Within r2SCAN with the coupling to phonons, DyMgSn in I4/mmm, #139 is found to have an electronic specific heat coefficient γ calculated with r2SCAN of 3.03 mJ/(mol K²). The (101) surface of weberite-type La3TaO7 in Cmcm was studied in r²SCAN, where its surface energy σ equals 0.88 J m⁻².